Simulation summary

formula & case & theory & B–Te nearest-neighbour bond length for charge -1 [Å] & B displacement from the ideal lattice site, charge state -1 [Å] & B–Sb nearest-neighbour bond length for charge -2 [Å] & B displacement from the ideal lattice site, charge state -2 [Å] & B–Sb nearest-neighbour bond length for charge -3 [Å] & B displacement from the ideal lattice site, charge state -3 [Å] \\
\hline
tellurantimony (Sb2Te3) & boron dopant on a tellurium site, Wyckoff 6c, CN = 3 (Sb), d_avg = 3.00 Å & DFT-HSE06 & 2.21 & 0.38 & 2.26 & 0.64 & 2.20 & 0.58 \\